Simulation summary

harmonic transition-state theory on RPBE//rev-vdW-DF2 gives the reaction CH3* → CH2* + H* on Ru(10-15) a log10 of the forward rate coefficient in s⁻¹ at 200 °C of 7.1, a log10 of the forward rate coefficient in s⁻¹ at 300 °C of 8.1, a log10 of the forward rate coefficient in s⁻¹ at 400 °C of 8.8 and a common logarithm of the rate constant of the back reaction in s⁻¹ per site, at 300 °C and unit coverages of 7.9.

harmonic transition-state theory on RPBE//rev-vdW-DF2 predicts that the reaction Hf(N(CH3)2)N* → Hf(N(CH3)2)* + N* on Hf/N-terminated HfN(100) (remark: the program warned about an electronic state; the saddle has no imaginary mode on a rigid slab) has a log10 of the forward rate coefficient in s⁻¹ at 200 °C of -15.6, a log10 of the forward rate coefficient in s⁻¹ at 300 °C of -10.4, a log10 of the forward rate coefficient in s⁻¹ at 400 °C of -7.0 and a common logarithm of the rate constant of the back reaction in s⁻¹ per site, at 300 °C and unit coverages of 13.1.

harmonic transition-state theory on optB88-vdW//rev-vdW-DF2 predicts that Al(CH3)F* → Al(CH3)* + F* on W(110) (remark: the same calculation in rev-vdW-DF2 missed its lab check on barriers) has a log10 of the forward rate coefficient in s⁻¹ at 200 °C of 8.3, a log10 of the forward rate coefficient in s⁻¹ at 300 °C of 9.1, a log10 of the forward rate coefficient in s⁻¹ at 400 °C of 9.7 and a common logarithm of the rate constant of the back reaction in s⁻¹ per site, at 300 °C and unit coverages of 10.9.

harmonic transition-state theory on optB88-vdW//rev-vdW-DF2 predicts that the dissociation of adsorbed SiCl3N(C(CH3)(NCH(CH3)2))(CH(CH3)2) into adsorbed iPr-amd and adsorbed SiCl3 on Co/Si-terminated CoSi(100) (iPr-amd: N,N'-diisopropylacetamidinate) (remark: the same calculation in rev-vdW-DF2 missed its lab check on barriers; a lower, chelated state may have been missed; only an estimate, as no saddle converged; further bonds break past the saddle) has a log10 of the forward rate coefficient in s⁻¹ at 200 °C of 2.4, a log10 of the forward rate coefficient in s⁻¹ at 300 °C of 3.9 and a log10 of the forward rate coefficient in s⁻¹ at 400 °C of 5.0.

harmonic transition-state theory on optB88-vdW//rev-vdW-DF2 gives BH2OH* → BHOH* + H* on Mo(111) (remark: the same calculation in rev-vdW-DF2 missed its lab check on barriers) a log10 of the forward rate coefficient in s⁻¹ at 200 °C of 12.2, a log10 of the forward rate coefficient in s⁻¹ at 300 °C of 12.4, a log10 of the forward rate coefficient in s⁻¹ at 400 °C of 12.6, a common logarithm of the rate constant of the back reaction in s⁻¹ per site, at 300 °C and unit coverages of 9.7 and a log₁₀ of the surface reaction probability per collision from the gas phase at 300 °C of 0.0.

harmonic transition-state theory on r2SCAN+rVV10//rev-vdW-DF2 predicts that SiFI3* → SiFI2* + I* on Ni/Si-terminated NiSi(111) (remark: the same calculation in rev-vdW-DF2 missed its lab check on barriers) has a log10 of the forward rate coefficient in s⁻¹ at 200 °C of 10.4, a log10 of the forward rate coefficient in s⁻¹ at 300 °C of 10.9, a log10 of the forward rate coefficient in s⁻¹ at 400 °C of 11.2, a common logarithm of the rate constant of the back reaction in s⁻¹ per site, at 300 °C and unit coverages of -6.4 and a log₁₀ of the surface reaction probability per collision from the gas phase at 300 °C of -0.4.

harmonic transition-state theory on RPBE//rev-vdW-DF2 predicts that SiBr2I* → SiBr2* + I* on Si-terminated TiSi(210) (b < c < a) (remark: no saddle, as the path falls straight to the products) has a log10 of the forward rate coefficient in s⁻¹ at 200 °C of 12.1, a log10 of the forward rate coefficient in s⁻¹ at 300 °C of 12.3, a log10 of the forward rate coefficient in s⁻¹ at 400 °C of 12.4 and a common logarithm of the rate constant of the back reaction in s⁻¹ per site, at 300 °C and unit coverages of 12.2.

harmonic transition-state theory on r2SCAN+rVV10//rev-vdW-DF2 predicts that the formation of MoO2Br* and HBr* from MoO2Br2* and H* on Si-terminated MoSi2(10-11) (hexagonal phase) (remark: the same calculation in rev-vdW-DF2 missed its lab check on barriers) has a log10 k_fwd (s⁻¹ per site, unit coverages) at 200 °C of -4.2, a log10 k_fwd (s⁻¹ per site, unit coverages) at 300 °C of -1.1, a log10 k_fwd (s⁻¹ per site, unit coverages) at 400 °C of 1.1 and a common logarithm of the rate constant of the back reaction in s⁻¹ per site, at 300 °C and unit coverages of 8.9.

harmonic transition-state theory on r2SCAN+rVV10//rev-vdW-DF2 gives the reaction CHCC* → CH* + C2* on Cu(111) (remark: the same calculation in rev-vdW-DF2 missed its lab check on barriers) a log10 of the forward rate coefficient in s⁻¹ at 200 °C of -5.2, a log10 of the forward rate coefficient in s⁻¹ at 300 °C of -2.0, a log10 of the forward rate coefficient in s⁻¹ at 400 °C of 0.2 and a common logarithm of the rate constant of the back reaction in s⁻¹ per site, at 300 °C and unit coverages of 6.1.

harmonic transition-state theory on optB88-vdW//rev-vdW-DF2 gives the reaction AlCpCl* → AlCl* + (Cp)* on Al/Ir-terminated IrAl(110) (remark: the same calculation in rev-vdW-DF2 missed its lab check on barriers) a log10 of the forward rate coefficient in s⁻¹ at 200 °C of 9.4, a log10 of the forward rate coefficient in s⁻¹ at 300 °C of 10.2, a log10 of the forward rate coefficient in s⁻¹ at 400 °C of 10.7 and a common logarithm of the rate constant of the back reaction in s⁻¹ per site, at 300 °C and unit coverages of 10.4.

harmonic transition-state theory on optB88-vdW//rev-vdW-DF2 gives the reaction CuCl* + Al* → AlCl* + Cu* on Al-terminated θ-CuAl2(001) precovered with 15.7 Al per nm² (1.46 nm² cell) (remark: the same calculation in rev-vdW-DF2 missed its lab check on clean surfaces' barriers; the surface itself rearranges; an adsorbed state may be short-lived; it may split as it lands; the barrier may be too low, as DFT didn't follow the whole path; only an estimate, as no saddle converged) a log10 k_fwd (s⁻¹ per site, unit coverages) at 200 °C of 8.4, a log10 k_fwd (s⁻¹ per site, unit coverages) at 300 °C of 9.1 and a log10 k_fwd (s⁻¹ per site, unit coverages) at 400 °C of 9.7.

harmonic transition-state theory on optB88-vdW//rev-vdW-DF2 predicts that CHF3* → CF3* + H* on Rh(111) (remark: the same calculation in rev-vdW-DF2 missed its lab check on barriers) has a log10 of the forward rate coefficient in s⁻¹ at 200 °C of 3.0, a log10 of the forward rate coefficient in s⁻¹ at 300 °C of 4.6, a log10 of the forward rate coefficient in s⁻¹ at 400 °C of 5.7, a common logarithm of the rate constant of the back reaction in s⁻¹ per site, at 300 °C and unit coverages of 2.7 and a log₁₀ of the surface reaction probability per collision from the gas phase at 300 °C of -8.2.

harmonic transition-state theory on rev-vdW-DF2 gives SiHF2* dissociation into SiHF* and F* on the Si-terminated C49-TiSi2(021) surface (a < c < b) (remark: this method missed its lab check on barriers) a log10 of the forward rate coefficient in s⁻¹ at 200 °C of 5.1, a log10 of the forward rate coefficient in s⁻¹ at 300 °C of 6.4, a log10 of the forward rate coefficient in s⁻¹ at 400 °C of 7.4 and a common logarithm of the rate constant of the back reaction in s⁻¹ per site, at 300 °C and unit coverages of 7.4.

harmonic transition-state theory on rev-vdW-DF2 gives the surface reaction MoONCl(ads) + H(ads) → MoON(ads) + HCl(ads) on Mo/N-terminated β-Mo2N(001) (remark: this method missed its lab check on barriers; only an estimate, as no saddle converged) a log10 k_fwd (s⁻¹ per site, unit coverages) at 200 °C of -13.9, a log10 k_fwd (s⁻¹ per site, unit coverages) at 300 °C of -9.2, a log10 k_fwd (s⁻¹ per site, unit coverages) at 400 °C of -5.8 and a common logarithm of the rate constant of the back reaction in s⁻¹ per site, at 300 °C and unit coverages of 10.6.

harmonic transition-state theory on r2SCAN+rVV10//rev-vdW-DF2 predicts that the reaction SiHBr* → SiH* + Br* on Si-terminated tetragonal WSi2(112) (remark: the same calculation in rev-vdW-DF2 missed its lab check on barriers; the surface itself rearranges) has a log10 of the forward rate coefficient in s⁻¹ at 200 °C of 10.5, a log10 of the forward rate coefficient in s⁻¹ at 300 °C of 10.8 and a log10 of the forward rate coefficient in s⁻¹ at 400 °C of 11.0.

harmonic transition-state theory on RPBE//rev-vdW-DF2 gives the reaction Si2Cl6* → 2 SiCl3* on Si-terminated NbSi2(10-12) (remark: the path may rise further; only an estimate, as no saddle converged; the reactant is unbound in this method, so this means little) a log10 of the forward rate coefficient in s⁻¹ at 200 °C of 5.3, a log10 of the forward rate coefficient in s⁻¹ at 300 °C of 6.5 and a log10 of the forward rate coefficient in s⁻¹ at 400 °C of 7.3.

harmonic transition-state theory on r2SCAN+rVV10//rev-vdW-DF2 gives splitting of Al(CH3)Cl* into AlCl* + CH3* on the mixed aluminum/nickel-terminated NiAl(110) surface (remark: the same calculation in rev-vdW-DF2 missed its lab check on barriers) a log10 of the forward rate coefficient in s⁻¹ at 200 °C of 4.4, a log10 of the forward rate coefficient in s⁻¹ at 300 °C of 5.7, a log10 of the forward rate coefficient in s⁻¹ at 400 °C of 6.7 and a common logarithm of the rate constant of the back reaction in s⁻¹ per site, at 300 °C and unit coverages of 10.2.

harmonic transition-state theory on r2SCAN+rVV10//rev-vdW-DF2 gives acac ligand loss from AlH(acac)* to give AlH* and acac* on RhAl(110) with Al/Rh termination (acac: acetylacetonate) (remark: the same calculation in rev-vdW-DF2 missed its lab check on barriers; the saddle has no imaginary mode on a rigid slab; DFT didn't follow the whole path) a log10 of the forward rate coefficient in s⁻¹ at 200 °C of -12.5, a log10 of the forward rate coefficient in s⁻¹ at 300 °C of -8.4, a log10 of the forward rate coefficient in s⁻¹ at 400 °C of -5.5 and a common logarithm of the rate constant of the back reaction in s⁻¹ per site, at 300 °C and unit coverages of 6.6.

harmonic transition-state theory on optB88-vdW//rev-vdW-DF2 gives IrH(PF3)3* → IrH(PF3)2* + PF3* on Ir(111) (remark: the same calculation in rev-vdW-DF2 missed its lab check on barriers; the saddle is mainly another motion than the bond's breaking) a log10 of the forward rate coefficient in s⁻¹ at 200 °C of 11.9, a log10 of the forward rate coefficient in s⁻¹ at 300 °C of 11.9, a log10 of the forward rate coefficient in s⁻¹ at 400 °C of 12.0 and a common logarithm of the rate constant of the back reaction in s⁻¹ per site, at 300 °C and unit coverages of 6.8.

harmonic transition-state theory on rev-vdW-DF2 gives CHNCC* → CCNC* + H* on Al/Co-terminated CoAl(110) (remark: this method missed its lab check on barriers; the program warned about an electronic state) a log10 of the forward rate coefficient in s⁻¹ at 200 °C of 9.3, a log10 of the forward rate coefficient in s⁻¹ at 300 °C of 10.1, a log10 of the forward rate coefficient in s⁻¹ at 400 °C of 10.7 and a common logarithm of the rate constant of the back reaction in s⁻¹ per site, at 300 °C and unit coverages of 6.3.

harmonic transition-state theory on rev-vdW-DF2 gives the hydrogen-transfer step CH3OH* + Me-amd* → CH3O* + HMe-amd* over Ni(111) (HMe-amd: N,N'-dimethylacetamidine, Me-amd: N,N'-dimethylacetamidinate) (remark: this method missed its lab check on barriers) a log10 k_fwd (s⁻¹ per site, unit coverages) at 200 °C of 10.3, a log10 k_fwd (s⁻¹ per site, unit coverages) at 300 °C of 10.4, a log10 k_fwd (s⁻¹ per site, unit coverages) at 400 °C of 10.4 and a common logarithm of the rate constant of the back reaction in s⁻¹ per site, at 300 °C and unit coverages of 10.1.

harmonic transition-state theory on rev-vdW-DF2 gives PF2O* → PF2* + O* on Co(0001) (remark: this method missed its lab check on barriers) a log10 of the forward rate coefficient in s⁻¹ at 200 °C of 1.6, a log10 of the forward rate coefficient in s⁻¹ at 300 °C of 3.6, a log10 of the forward rate coefficient in s⁻¹ at 400 °C of 4.9 and a common logarithm of the rate constant of the back reaction in s⁻¹ per site, at 300 °C and unit coverages of 4.4.

harmonic transition-state theory on optB88-vdW//rev-vdW-DF2 gives decomposition of surface-bound CHNH to CNH* and H* on Ru/Si-terminated CsCl-type RuSi (110) (remark: the same calculation in rev-vdW-DF2 missed its lab check on barriers) a log10 of the forward rate coefficient in s⁻¹ at 200 °C of 4.4, a log10 of the forward rate coefficient in s⁻¹ at 300 °C of 5.9, a log10 of the forward rate coefficient in s⁻¹ at 400 °C of 6.9 and a common logarithm of the rate constant of the back reaction in s⁻¹ per site, at 300 °C and unit coverages of 4.1.

harmonic transition-state theory on r2SCAN+rVV10//rev-vdW-DF2 predicts that the TiBr4* + Al* -> TiBr3* + AlBr* step on the Al-terminated Al3Ti(110) slab (remark: the same calculation in rev-vdW-DF2 missed its lab check on barriers; may include the slab's own magnetism; the program warned about an electronic state) has a log10 k_fwd (s⁻¹ per site, unit coverages) at 200 °C of 6.8, a log10 k_fwd (s⁻¹ per site, unit coverages) at 300 °C of 7.9, a log10 k_fwd (s⁻¹ per site, unit coverages) at 400 °C of 8.7 and a common logarithm of the rate constant of the back reaction in s⁻¹ per site, at 300 °C and unit coverages of 5.8.